Relaxed structures from a DFT study of these cases:
- bis(cyclopentadienyl)dihydridomolybdenum adsorbed on a full inhibitor layer of acetic acid (bound by AcOH + NH2* → C2H3O2* + NH3; 4.3 per nm²) on amorphous Si3N4 with 4.3 NH2 and 4.3 NH per nm²
- the reaction [C2H3O2]* + MoCp2H2 → H* + [C2H3O2]MoH(C5H5)2 (MoCp2H2 = bis(cyclopentadienyl)dihydridomolybdenum) at a full inhibitor layer of acetic acid (bound by AcOH + NH2* → C2H3O2* + NH3; 4.3 per nm²) on amorphous Si3N4 with 4.3 NH2 and 4.3 NH per nm²
- the reaction N-H* + MoCp2H2 → N-MoH(C5H5)2* + H2 (MoCp2H2 = bis(cyclopentadienyl)dihydridomolybdenum) at a full inhibitor layer of acetic acid (bound by AcOH + NH2* → C2H3O2* + NH3; 4.3 per nm²) on amorphous Si3N4 with 4.3 NH2 and 4.3 NH per nm²
- the reaction N-H* + MoCp2H2 → N-MoH2(C5H5)* + CpH (MoCp2H2 = bis(cyclopentadienyl)dihydridomolybdenum) at a full inhibitor layer of acetic acid (bound by AcOH + NH2* → C2H3O2* + NH3; 4.3 per nm²) on amorphous Si3N4 with 4.3 NH2 and 4.3 NH per nm²
- bis(cyclopentadienyl)dihydridomolybdenum adsorbed on a full inhibitor layer of acetic acid (bound by AcOH + NH2* → C2H3O2* + NH3; 4.3 per nm²), less one molecule per cell, on amorphous Si3N4 with 4.3 NH2 and 4.3 NH per nm²
- the reaction [C2H3O2]* + MoCp2H2 → H* + [C2H3O2]MoH(C5H5)2 (MoCp2H2 = bis(cyclopentadienyl)dihydridomolybdenum) at a full inhibitor layer of acetic acid (bound by AcOH + NH2* → C2H3O2* + NH3; 4.3 per nm²), less one molecule per cell, on amorphous Si3N4 with 4.3 NH2 and 4.3 NH per nm²
- the reaction N-H* + MoCp2H2 → N-MoH(C5H5)2* + H2 (MoCp2H2 = bis(cyclopentadienyl)dihydridomolybdenum) at a full inhibitor layer of acetic acid (bound by AcOH + NH2* → C2H3O2* + NH3; 4.3 per nm²), less one molecule per cell, on amorphous Si3N4 with 4.3 NH2 and 4.3 NH per nm²
- the reaction N-H* + MoCp2H2 → N-MoH2(C5H5)* + CpH (MoCp2H2 = bis(cyclopentadienyl)dihydridomolybdenum) at a full inhibitor layer of acetic acid (bound by AcOH + NH2* → C2H3O2* + NH3; 4.3 per nm²), less one molecule per cell, on amorphous Si3N4 with 4.3 NH2 and 4.3 NH per nm²

They can include metastable forms and reference structures, such as a clean host or a free molecule. Learned potentials proposed many of the starting structures, and made any amorphous part.

A slab (C18H44MoN42O8Si31), relaxed in r2SCAN+rVV10 with the first 39 atoms held:
144
Lattice="10.7284 0 0 0.5929 10.8538 0 0 0 27.5" pbc="T T F"
H 2.188 4.547 6
H 5.754 2.33 6.18
H 10.494 4.261 6.169
H 3.997 7.335 6.398
H 6.981 8.052 6.417
H 3.483 2.948 6.589
H 6.258 10.457 6.727
H 5.228 4.859 6.786
Si 1.007 4.577 6.898
H 1.956 8.568 7.009
H 10.335 1.802 7.178
N 3.734 6.919 7.282
Si 5.192 1.868 7.478
N 3.711 2.662 7.536
N 8.811 6.255 7.483
H 2.967 10.382 7.474
N 5.474 0.144 7.553
H 8.732 0.884 7.605
H 11.187 8.916 7.608
N 0.959 6.191 7.706
Si 7.428 7.49 7.714
N 8.138 0.096 7.828
Si 4.791 5.75 7.882
Si 2.231 7.385 7.867
N 10.335 8.554 8.019
N 1.193 3.546 8.275
Si 10.277 6.88 8.401
N 3.258 10.443 8.433
Si 10.619 2.415 8.501
N 6.178 6.616 8.522
Si 6.697 0.455 8.707
N 6.376 2.136 8.839
Si 2.889 3.427 8.774
Si 9.291 9.658 8.783
Si 8.696 4.95 8.914
N 7.897 8.588 8.904
N 9.094 3.269 8.985
N 3.942 4.813 9.137
N 2.371 7.853 9.543
Si 2.26 0.797 9.614
N 0.539 1.139 9.562
Si 3.481 9.261 9.636
Si 7.495 3.032 9.832
N 9.799 5.959 9.785
N 7.271 4.74 9.885
N 3.081 2.266 9.996
N 4.978 8.641 10.027
Si 6.637 8.917 10.036
Si 6.422 6.199 10.214
N 7.103 10.531 10.344
N 9.641 10.514 10.317
Si 3.932 5.095 10.828
N 3.414 10.564 10.809
Si 10.524 0.256 10.895
Si 1.959 7.079 11.108
N 7.047 7.586 11.08
N 5.01 6.293 11.238
N 2.306 5.348 11.286
N 7.768 2.456 11.45
Si 10.028 5.748 11.45
Si 8.424 10.324 11.515
Si 3.665 2.458 11.612
N 4.658 3.8 11.635
Si 4.697 7.944 11.639
N 0.964 9.666 11.595
N 11.101 7.058 11.741
N 10.524 4.107 11.804
N 4.739 1.265 12.2
N 3.03 8 12.151
N 10.48 1.354 12.266
Si 9.417 2.777 12.303
Si 1.44 4.236 12.317
Si 4.369 10.71 12.257
Si 10.63 8.568 12.431
N 8.946 8.849 12.38
Si 6.447 1.73 12.482
N 8.713 6.003 12.509
Si 7.928 7.482 12.508
N 2.223 2.706 12.563
H 4.913 4.106 12.571
N 5.267 9.288 12.604
Si 2.126 9.37 12.849
N 7.384 0.381 12.891
Si 1.27 1.398 13.19
H 8.617 5.335 13.273
N 2.927 10.846 13.314
H 5.597 9.163 13.55
O 6.276 2.788 13.784
H 7.854 10.717 13.75
N 9.016 3.285 13.888
O 1.291 4.929 13.861
O 6.93 7.543 13.859
N 0.845 8.83 13.859
O 3.478 5.146 14.304
H 9.822 3.579 14.429
H 8.469 2.664 14.465
C 2.317 5.319 14.623
O 0.734 1.848 14.693
H 9.609 0.163 14.794
H 0.847 8.394 14.769
C 5.989 2.328 15.021
C 7.061 6.952 15.072
H 3.356 2.301 15.18
O 5.787 1.157 15.252
O 8.053 6.362 15.416
H 4.983 6.669 15.385
H 9.095 8.686 15.46
C 9.675 10.817 15.711
H 2.863 0.761 15.836
C 1.349 2.264 15.823
H 5.151 4.117 15.772
C 1.886 5.95 15.91
H 0.847 6.27 15.88
C 5.827 7.144 15.896
C 2.77 1.838 15.978
C 5.966 3.433 16.026
H 6.893 4.008 15.964
H 5.609 8.211 15.985
H 2.542 6.787 16.148
C 9.083 9.579 16.062
H 1.128 10.24 16.373
O 0.744 2.954 16.605
H 1.979 5.199 16.699
C 8.901 0.873 16.784
H 9.265 1.889 16.817
H 3.158 2.145 16.945
H 5.964 6.707 16.881
H 5.827 3.028 17.025
H 10.944 8.452 17.002
C 8.515 9.695 17.365
Mo 10.753 10.009 17.622
C 8.174 0.18 17.807
H 3.079 10.092 17.818
H 7.963 8.931 17.888
C 2.21 10.028 18.451
H 1.915 7.832 18.639
H 7.85 0.604 18.744
H 1.111 1.322 18.815
C 1.596 8.831 18.888
C 0.882 0.279 18.964
C 11.197 9.16 19.688
C 11.127 10.591 19.741
H 10.554 8.46 20.196
H 9.814 0.312 20.3

A slab (C18H44MoN42O8Si31), relaxed in r2SCAN+rVV10 with the first 39 atoms held:
144
Lattice="10.7284 0 0 0.5929 10.8538 0 0 0 27.5" pbc="T T F"
H 2.188 4.547 6
H 5.754 2.33 6.18
H 10.494 4.261 6.169
H 3.997 7.335 6.398
H 6.981 8.052 6.417
H 3.483 2.948 6.589
H 6.258 10.457 6.727
H 5.228 4.859 6.786
Si 1.007 4.577 6.898
H 1.956 8.568 7.009
H 10.335 1.802 7.178
N 3.734 6.919 7.282
Si 5.192 1.868 7.478
N 3.711 2.662 7.536
N 8.811 6.255 7.483
H 2.967 10.382 7.474
N 5.474 0.144 7.553
H 8.732 0.884 7.605
H 11.187 8.916 7.608
N 0.959 6.191 7.706
Si 7.428 7.49 7.714
N 8.138 0.096 7.828
Si 4.791 5.75 7.882
Si 2.231 7.385 7.867
N 10.335 8.554 8.019
N 1.193 3.546 8.275
Si 10.277 6.88 8.401
N 3.258 10.443 8.433
Si 10.619 2.415 8.501
N 6.178 6.616 8.522
Si 6.697 0.455 8.707
N 6.376 2.136 8.839
Si 2.889 3.427 8.774
Si 9.291 9.658 8.783
Si 8.696 4.95 8.914
N 7.897 8.588 8.904
N 9.094 3.269 8.985
N 3.942 4.813 9.137
N 2.371 7.853 9.543
Si 2.257 0.795 9.614
N 0.536 1.139 9.564
Si 3.481 9.261 9.634
Si 7.494 3.033 9.836
N 9.801 5.959 9.785
N 7.27 4.74 9.884
N 3.076 2.266 9.995
N 4.978 8.64 10.028
Si 6.638 8.916 10.036
Si 6.422 6.198 10.213
N 7.104 10.528 10.343
N 9.642 10.512 10.32
Si 3.932 5.096 10.828
N 3.411 10.56 10.808
Si 10.521 0.263 10.902
Si 1.96 7.077 11.108
N 7.051 7.583 11.077
N 5.01 6.293 11.238
N 2.305 5.347 11.282
Si 10.033 5.746 11.449
N 7.762 2.465 11.461
Si 8.423 10.316 11.516
Si 3.665 2.458 11.608
N 4.657 3.801 11.637
Si 4.697 7.943 11.64
N 0.96 9.674 11.605
N 11.103 7.059 11.745
N 10.527 4.102 11.799
N 4.744 1.262 12.168
N 3.03 7.998 12.153
N 10.482 1.36 12.275
Si 9.416 2.78 12.311
Si 1.441 4.233 12.315
Si 4.374 10.71 12.251
Si 10.631 8.569 12.434
N 8.945 8.842 12.386
Si 6.442 1.72 12.48
N 8.718 5.995 12.507
Si 7.93 7.471 12.505
N 2.228 2.706 12.568
H 4.9 4.11 12.575
N 5.271 9.286 12.602
Si 2.131 9.371 12.846
N 7.38 0.372 12.885
Si 1.278 1.396 13.198
H 8.632 5.323 13.27
N 2.936 10.844 13.309
H 5.6 9.172 13.55
O 6.256 2.732 13.823
O 1.281 4.949 13.847
H 7.873 10.718 13.754
N 9.01 3.304 13.886
O 6.926 7.516 13.854
N 0.847 8.837 13.871
O 3.469 5.162 14.276
H 8.331 2.797 14.43
H 9.809 3.527 14.47
C 2.308 5.348 14.594
O 0.775 1.826 14.71
H 0.873 8.293 14.719
H 9.798 0.034 15.047
C 5.741 2.232 14.972
O 5.431 1.068 15.094
C 7.029 6.898 15.055
H 8.507 9.025 15.216
H 4.967 6.516 15.342
O 8.013 6.301 15.413
H 3.098 0.827 15.735
H 4.855 3.998 15.711
C 9.028 0.005 15.799
H 0.855 6.35 15.824
C 5.771 7.06 15.849
C 1.357 2.052 15.917
C 1.893 6.025 15.863
H 5.482 8.113 15.886
C 8.625 9.848 15.9
C 5.616 3.279 16.028
H 6.555 3.828 16.124
H 2.561 6.863 16.066
H 1.695 0.036 16.448
C 2.258 0.973 16.416
O 1.07 3.054 16.522
H 1.983 5.297 16.673
H 11.207 9.432 16.814
C 8.844 0.929 16.855
H 5.908 6.667 16.854
H 5.335 2.822 16.973
C 7.814 10.167 17.038
H 9.461 1.793 17.052
H 2.61 1.23 17.411
H 9.616 6.699 17.429
H 6.938 9.63 17.363
C 7.731 0.51 17.636
Mo 9.857 9.676 17.794
C 9.832 7.43 18.192
H 1.326 7.586 18.169
H 10.971 10.8 18.373
H 7.327 1.024 18.493
C 11.115 7.884 18.603
H 7.808 7.933 19.001
C 8.874 8.09 19.027
C 10.957 8.81 19.661
C 9.57 8.953 19.936
H 1.025 9.338 20.16
H 9.136 9.558 20.714

A slab (C8H32N42O8Si31), relaxed in r2SCAN+rVV10 with the first 39 atoms held:
121
Lattice="10.7284 0 0 0.5929 10.8538 0 0 0 25" pbc="T T F"
H 2.188 4.547 6
H 5.754 2.33 6.18
H 10.494 4.261 6.169
H 3.997 7.335 6.398
H 6.981 8.052 6.418
H 3.483 2.948 6.589
H 6.258 10.457 6.727
H 5.228 4.859 6.786
Si 1.007 4.577 6.898
H 1.956 8.568 7.009
H 10.335 1.802 7.179
N 3.734 6.919 7.282
Si 5.192 1.868 7.478
N 3.711 2.662 7.536
N 8.811 6.255 7.483
H 2.967 10.382 7.474
N 5.474 0.144 7.553
H 8.732 0.884 7.606
H 11.187 8.916 7.608
N 0.959 6.191 7.706
Si 7.428 7.49 7.714
N 8.138 0.096 7.828
Si 4.791 5.75 7.882
Si 2.231 7.385 7.867
N 10.335 8.554 8.019
N 1.193 3.546 8.275
Si 10.277 6.88 8.401
N 3.258 10.443 8.433
Si 10.619 2.415 8.501
N 6.178 6.616 8.522
Si 6.697 0.455 8.707
N 6.376 2.136 8.839
Si 2.889 3.427 8.774
Si 9.291 9.658 8.783
Si 8.696 4.95 8.914
N 7.897 8.588 8.904
N 9.094 3.269 8.985
N 3.942 4.813 9.137
N 2.371 7.853 9.543
Si 2.26 0.797 9.613
N 0.539 1.135 9.557
Si 3.482 9.261 9.635
Si 7.496 3.032 9.831
N 9.801 5.961 9.785
N 7.271 4.74 9.884
N 3.08 2.266 9.998
N 4.978 8.642 10.028
Si 6.638 8.918 10.037
Si 6.422 6.199 10.214
N 7.104 10.532 10.347
N 9.643 10.512 10.316
Si 3.93 5.094 10.829
N 3.413 10.564 10.809
Si 10.523 0.261 10.894
Si 1.959 7.077 11.108
N 7.045 7.587 11.08
N 5.009 6.291 11.236
N 2.303 5.346 11.286
N 7.772 2.455 11.447
Si 10.028 5.75 11.45
Si 8.426 10.326 11.516
Si 3.662 2.455 11.618
N 4.653 3.798 11.634
Si 4.697 7.941 11.638
N 0.958 9.678 11.614
N 11.101 7.06 11.747
N 10.522 4.11 11.807
N 3.03 7.998 12.149
N 4.739 1.263 12.206
N 10.482 1.36 12.255
Si 9.42 2.775 12.301
Si 1.438 4.234 12.32
Si 4.368 10.707 12.257
Si 10.63 8.571 12.44
N 8.947 8.852 12.379
Si 6.449 1.736 12.482
N 8.707 6.002 12.5
Si 7.928 7.486 12.507
N 2.219 2.703 12.571
H 4.925 4.104 12.565
N 5.267 9.284 12.605
N 7.392 0.389 12.893
Si 2.129 9.363 12.851
Si 1.264 1.388 13.193
H 8.607 5.334 13.263
N 2.929 10.839 13.315
H 5.575 9.149 13.558
H 7.861 10.722 13.75
O 6.272 2.823 13.754
N 9.026 3.268 13.897
O 1.29 4.917 13.869
O 6.928 7.524 13.857
N 0.854 8.809 13.877
O 3.473 5.211 14.306
H 9.835 3.606 14.407
H 8.573 2.585 14.488
C 2.309 5.326 14.635
H 0.92 8.162 14.647
O 0.724 1.784 14.706
C 6.057 2.415 15.022
H 3.304 2.513 15.061
C 7.226 7.091 15.108
O 5.925 1.248 15.317
O 8.319 6.696 15.423
H 5.179 6.688 15.537
H 5.225 4.247 15.682
H 3.022 0.949 15.788
C 1.34 2.268 15.813
C 2.811 2.013 15.899
H 6.968 4.122 15.884
C 1.852 5.89 15.945
H 0.844 6.297 15.875
C 6.031 3.567 15.972
C 6.031 7.185 16.006
H 5.768 8.237 16.138
H 2.563 6.63 16.306
O 0.691 2.859 16.635
H 1.803 5.067 16.665
H 3.203 2.387 16.84
H 5.89 3.215 16.99
H 6.253 6.745 16.974

A slab (C8H32N42O8Si31), relaxed in r2SCAN+rVV10 with the first 39 atoms held:
121
Lattice="10.7284 0 0 0.5929 10.8538 0 0 0 25" pbc="T T F"
H 2.188 4.547 6
H 5.754 2.33 6.18
H 10.494 4.261 6.169
H 3.997 7.335 6.398
H 6.981 8.052 6.418
H 3.483 2.948 6.589
H 6.258 10.457 6.727
H 5.228 4.859 6.786
Si 1.007 4.577 6.898
H 1.956 8.568 7.009
H 10.335 1.802 7.179
N 3.734 6.919 7.282
Si 5.192 1.868 7.478
N 3.711 2.662 7.536
N 8.811 6.255 7.483
H 2.967 10.382 7.474
N 5.474 0.144 7.553
H 8.732 0.884 7.606
H 11.187 8.916 7.608
N 0.959 6.191 7.706
Si 7.428 7.49 7.714
N 8.138 0.096 7.828
Si 4.791 5.75 7.882
Si 2.231 7.385 7.867
N 10.335 8.554 8.019
N 1.193 3.546 8.275
Si 10.277 6.88 8.401
N 3.258 10.443 8.433
Si 10.619 2.415 8.501
N 6.178 6.616 8.522
Si 6.697 0.455 8.707
N 6.376 2.136 8.839
Si 2.889 3.427 8.774
Si 9.291 9.658 8.783
Si 8.696 4.95 8.914
N 7.897 8.588 8.904
N 9.094 3.269 8.985
N 3.942 4.813 9.137
N 2.371 7.853 9.543
Si 2.258 0.795 9.616
N 0.538 1.141 9.565
Si 3.482 9.26 9.634
Si 7.491 3.034 9.841
N 9.797 5.962 9.787
N 7.271 4.742 9.885
N 3.076 2.266 9.996
N 4.979 8.636 10.021
Si 6.637 8.919 10.034
Si 6.421 6.198 10.212
N 7.106 10.53 10.339
N 9.646 10.52 10.315
Si 3.935 5.09 10.83
N 3.41 10.557 10.809
Si 10.519 0.276 10.906
Si 1.968 7.068 11.103
N 7.046 7.585 11.082
N 5.013 6.289 11.241
N 2.307 5.34 11.278
Si 10.043 5.738 11.446
N 7.749 2.482 11.477
Si 8.428 10.313 11.509
Si 3.667 2.454 11.61
N 4.66 3.796 11.638
Si 4.703 7.941 11.634
N 0.958 9.691 11.621
N 11.111 7.055 11.738
N 10.527 4.098 11.799
N 3.034 7.996 12.143
N 4.743 1.255 12.17
N 10.484 1.371 12.278
Si 9.399 2.77 12.334
Si 1.44 4.228 12.318
Si 4.374 10.706 12.254
Si 10.644 8.565 12.428
N 8.963 8.844 12.365
Si 6.444 1.714 12.502
N 8.728 6.003 12.508
Si 7.945 7.485 12.499
N 2.233 2.704 12.575
H 4.897 4.105 12.578
N 5.263 9.28 12.604
Si 2.137 9.363 12.843
N 7.365 0.348 12.875
Si 1.276 1.393 13.198
H 8.671 5.414 13.332
N 2.932 10.841 13.311
H 5.681 9.192 13.518
O 6.195 2.716 13.845
H 7.94 10.732 13.766
N 8.957 3.094 13.934
O 1.298 4.945 13.853
O 7.019 7.595 13.897
N 0.87 8.783 13.877
H 8.083 3.515 14.2
O 3.491 5.21 14.234
H 9.674 3.19 14.637
C 2.334 5.335 14.592
H 0.979 8.067 14.58
O 0.773 1.829 14.71
C 6.786 6.724 14.904
C 5.695 2.172 14.979
O 7.389 5.688 15.045
O 5.493 0.981 15.089
H 4.752 7.138 15.223
H 4.715 3.921 15.655
H 3.095 0.742 15.805
C 5.684 7.207 15.791
C 1.343 1.95 15.935
C 1.934 5.916 15.914
H 0.887 6.212 15.925
C 5.433 3.19 16.035
H 5.843 8.251 16.065
H 6.35 3.744 16.244
H 2.587 6.749 16.17
H 2.231 10.712 16.2
C 2.171 0.79 16.387
O 1.125 2.935 16.592
H 2.056 5.134 16.667
H 5.607 6.581 16.676
H 5.057 2.704 16.931
H 2.405 0.905 17.442

A slab (C18H44MoN42O8Si31), relaxed in r2SCAN+rVV10 with the first 39 atoms held:
144
Lattice="10.7284 0 0 0.5929 10.8538 0 0 0 27.5" pbc="T T F"
H 2.188 4.547 6
H 5.754 2.33 6.18
H 10.494 4.261 6.169
H 3.997 7.335 6.398
H 6.981 8.052 6.417
H 3.483 2.948 6.589
H 6.258 10.457 6.727
H 5.228 4.859 6.786
Si 1.007 4.577 6.898
H 1.956 8.568 7.009
H 10.335 1.802 7.178
N 3.734 6.919 7.282
Si 5.192 1.868 7.478
N 3.711 2.662 7.536
N 8.811 6.255 7.483
H 2.967 10.382 7.474
N 5.474 0.144 7.553
H 8.732 0.884 7.605
H 11.187 8.916 7.608
N 0.959 6.191 7.706
Si 7.428 7.49 7.714
N 8.138 0.096 7.828
Si 4.791 5.75 7.882
Si 2.231 7.385 7.867
N 10.335 8.554 8.019
N 1.193 3.546 8.275
Si 10.277 6.88 8.401
N 3.258 10.443 8.433
Si 10.619 2.415 8.501
N 6.178 6.616 8.522
Si 6.697 0.455 8.707
N 6.376 2.136 8.839
Si 2.889 3.427 8.774
Si 9.291 9.658 8.783
Si 8.696 4.95 8.914
N 7.897 8.588 8.904
N 9.094 3.269 8.985
N 3.942 4.813 9.137
N 2.371 7.853 9.543
Si 2.26 0.792 9.612
N 0.54 1.151 9.577
Si 3.484 9.258 9.635
N 9.799 5.956 9.796
Si 7.498 3.034 9.851
N 7.273 4.746 9.888
N 3.091 2.255 9.972
N 4.978 8.623 10.008
Si 6.628 8.916 10.024
Si 6.41 6.195 10.216
N 7.097 10.525 10.342
N 9.641 10.543 10.314
Si 3.919 5.099 10.825
N 3.415 10.558 10.803
Si 10.523 0.277 10.913
Si 1.965 7.076 11.103
N 7.028 7.593 11.099
N 5.003 6.291 11.237
N 2.284 5.341 11.262
N 7.764 2.493 11.491
Si 10.033 5.74 11.46
Si 8.416 10.321 11.501
Si 3.676 2.458 11.576
N 4.666 3.802 11.607
Si 4.714 7.944 11.647
N 0.962 9.686 11.609
N 11.11 7.051 11.759
N 10.488 4.109 11.907
N 4.75 1.258 12.134
N 3.038 8.014 12.127
N 10.5 1.355 12.312
Si 1.441 4.242 12.34
N 8.981 8.862 12.342
Si 4.372 10.712 12.252
Si 9.408 2.733 12.412
Si 10.653 8.573 12.431
Si 6.43 1.732 12.485
N 2.238 2.717 12.516
H 4.924 4.115 12.538
N 8.7 6.004 12.525
Si 7.958 7.515 12.494
N 5.213 9.277 12.648
Si 2.144 9.372 12.837
N 7.238 0.283 12.881
Si 1.322 1.413 13.199
H 6.046 9.385 13.203
N 2.937 10.848 13.295
H 8.945 5.67 13.452
H 7.856 0.277 13.695
O 6.178 2.782 13.792
O 1.345 4.966 13.872
O 7.011 7.603 13.89
N 0.876 8.806 13.876
O 3.524 5.465 14.042
N 8.962 2.845 14.075
H 8.483 3.729 14.245
C 2.402 5.49 14.501
H 0.966 8.1 14.591
H 9.378 0.573 14.702
O 1.066 1.936 14.734
C 5.385 2.476 14.843
O 4.972 1.358 15.052
C 7.572 7.579 15.111
H 5.402 4.587 15.282
O 8.765 7.434 15.27
H 7.417 10.481 15.519
C 5.093 3.647 15.727
Mo 8.826 1.732 15.777
C 2.061 6.071 15.839
H 2.946 0.101 15.886
C 1.735 1.818 15.901
H 4.025 3.658 15.938
H 8.003 5.109 15.895
H 1.019 6.382 15.9
H 10.454 4.116 16.046
H 5.95 8.605 16.035
H 2.741 6.889 16.071
H 9.901 9.611 16.127
H 1.817 10.597 16.051
H 5.878 6.86 16.157
C 6.558 7.715 16.202
C 7.48 0.036 16.27
H 7.733 3.458 16.344
C 2.017 0.423 16.361
H 10.294 1.788 16.51
O 2.04 2.808 16.521
H 2.197 5.275 16.576
C 9.383 10.426 16.608
H 5.599 3.499 16.682
C 8.272 4.4 16.687
C 9.754 4.263 16.856
C 7.166 1.138 17.128
H 6.21 1.625 17.199
H 7.05 7.754 17.17
H 2.151 0.426 17.441
C 9.276 0.372 17.666
C 8.304 1.35 17.975
C 7.786 4.78 18.038
H 10.243 0.28 18.132
C 10.063 4.538 18.151
H 6.749 4.951 18.289
H 0.33 4.53 18.573
H 8.416 2.143 18.698
C 8.851 4.843 18.876
H 8.808 5.09 19.929

A slab (C13H38MoN42O8Si31), relaxed in r2SCAN+rVV10 with the first 39 atoms held:
133
Lattice="10.7284 0 0 0.5929 10.8538 0 0 0 27.5" pbc="T T F"
H 2.188 4.547 6
H 5.754 2.33 6.18
H 10.494 4.261 6.169
H 3.997 7.335 6.398
H 6.981 8.052 6.417
H 3.483 2.948 6.589
H 6.258 10.457 6.727
H 5.228 4.859 6.786
Si 1.007 4.577 6.898
H 1.956 8.568 7.009
H 10.335 1.802 7.178
N 3.734 6.919 7.282
Si 5.192 1.868 7.478
N 3.711 2.662 7.536
N 8.811 6.255 7.483
H 2.967 10.382 7.474
N 5.474 0.144 7.553
H 8.732 0.884 7.605
H 11.187 8.916 7.608
N 0.959 6.191 7.706
Si 7.428 7.49 7.714
N 8.138 0.096 7.828
Si 4.791 5.75 7.882
Si 2.231 7.385 7.867
N 10.335 8.554 8.019
N 1.193 3.546 8.275
Si 10.277 6.88 8.401
N 3.258 10.443 8.433
Si 10.619 2.415 8.501
N 6.178 6.616 8.522
Si 6.697 0.455 8.707
N 6.376 2.136 8.839
Si 2.889 3.427 8.774
Si 9.291 9.658 8.783
Si 8.696 4.95 8.914
N 7.897 8.588 8.904
N 9.094 3.269 8.985
N 3.942 4.813 9.137
N 2.371 7.853 9.543
Si 2.262 0.793 9.612
N 0.54 1.139 9.56
Si 3.485 9.258 9.634
N 9.797 5.958 9.793
Si 7.499 3.034 9.851
N 7.272 4.744 9.886
N 3.083 2.261 9.986
N 4.979 8.627 10.011
Si 6.633 8.918 10.031
Si 6.417 6.198 10.215
N 7.1 10.529 10.349
N 9.638 10.52 10.313
Si 3.924 5.099 10.826
N 3.42 10.559 10.806
Si 10.518 0.266 10.889
Si 1.964 7.071 11.099
N 7.039 7.593 11.093
N 5.009 6.291 11.241
N 2.29 5.339 11.265
N 7.765 2.493 11.49
Si 10.029 5.735 11.458
Si 8.419 10.308 11.511
Si 3.673 2.46 11.594
N 4.66 3.804 11.616
Si 4.707 7.943 11.639
N 0.962 9.685 11.608
N 11.11 7.047 11.746
N 10.497 4.101 11.861
N 3.035 8.009 12.124
N 4.75 1.264 12.16
N 10.49 1.353 12.264
Si 1.433 4.242 12.329
Si 4.378 10.714 12.255
Si 9.415 2.744 12.402
Si 10.654 8.563 12.421
N 8.98 8.847 12.357
Si 6.443 1.726 12.489
N 2.232 2.718 12.542
H 4.952 4.107 12.539
N 8.707 6.001 12.52
Si 7.952 7.498 12.502
N 5.229 9.28 12.624
Si 2.145 9.37 12.832
N 7.267 0.29 12.884
Si 1.284 1.402 13.147
N 2.337 0.003 13.296
H 8.766 5.527 13.417
H 5.896 9.28 13.378
H 7.789 0.195 13.746
O 6.23 2.8 13.77
O 1.289 4.959 13.858
O 7.027 7.626 13.897
N 0.88 8.788 13.869
N 9.031 2.839 14.077
O 3.431 5.554 14.114
H 8.182 3.374 14.238
C 2.294 5.494 14.541
H 0.993 8.076 14.575
O 0.845 1.839 14.693
C 5.54 2.48 14.896
C 6.976 6.872 15.015
H 9.81 0.283 15.144
O 5.186 1.35 15.137
H 4.623 4.348 15.224
O 7.767 5.99 15.257
H 4.903 6.963 15.355
C 1.82 1.896 15.718
C 5.31 3.681 15.747
Mo 9.503 1.797 15.776
H 7.155 0.025 15.878
O 2.419 2.915 15.901
H 6.246 4.227 15.877
C 1.889 6.006 15.89
C 5.819 7.257 15.878
H 3.078 0.268 16.042
H 0.814 6.164 15.957
H 5.792 8.339 16.016
H 2.443 6.914 16.129
H 1.934 10.705 16.178
C 2.099 0.597 16.4
C 7.842 0.517 16.549
H 2.162 5.236 16.615
H 10.771 2.356 16.733
H 4.868 3.39 16.695
H 5.876 6.746 16.835
C 7.693 1.85 17.044
H 6.828 2.477 16.974
H 9.944 9.768 16.963
C 9.586 10.767 17.156
H 2.175 0.774 17.472
C 8.84 2.074 17.874
C 9.598 0.858 17.978
H 9.067 2.987 18.403
H 10.506 0.722 18.543
